Calculated properties

monoclinic HfO2 in P21/c, (100) surface, 10.0 Å film; LDA; theoretical band gap: 3.59 eV [lab value: bulk HfO2 (monoclinic, P21/c): band gap = 6.0 eV (approximate)]
tetragonal PtNi<sub>3</sub>Al<sub>4</sub> in I4/mmm, (100) face, thickness t = 8.2 Å; HISS; theoretical band gap: 0.00 eV
trigonal Ga<sub>2</sub>AlAs<sub>3</sub> in P31m, (10-10) face, thickness t = 12.0 Å; HSE06; theoretical band gap: 1.82 eV
ZrTi<sub>3</sub>Nb<sub>3</sub>, film, in (001) orientation,, thickness t ≈ 15 Å (ordered-cell indices), Hf substitution at the outermost Zr sites; r²SCAN; theoretical band gap: 0.00 eV
orthorhombic LaAlGe<sub>2</sub> in Cmcm, (001) face, thickness t = 7.1 Å; r²SCAN; theoretical band gap: 0.00 eV
tetragonal Sc<sub>3</sub>NiZn<sub>2</sub> in P4/mmm, (110) face, thickness t = 6.8 Å; LDA; theoretical band gap: 0.00 eV
AuBi in Fm-3m, (110) surface, 6.2 Å film; HSE06; theoretical band gap: 0.00 eV
monoclinic HfTiSSe<sub>3</sub> in C2/m; HSE06+D3; theoretical band gap: 0.53 eV